First-principles data

crystal; space group; theory; field gradient Vzz (Au) [×10²¹ V/m²]; field gradient's asymmetry (Au); quadrupole coupling size (Au) [MHz]; highest NQR line (Au) [MHz]
tetragonal Sr3Au2In; P4/mmm, #123; DFT-r2SCAN; -1.59; 0.00; 21.0; 10.5